- Bi3Sb3Se2STe6 in #8: r2SCAN+D4 (remark: doubtful: it includes the strain energy of another functional's geometry) BiSbSeTe2–BiSbSTe2 mixing energy (R3m endmembers as reference) 2.387 meV atom⁻¹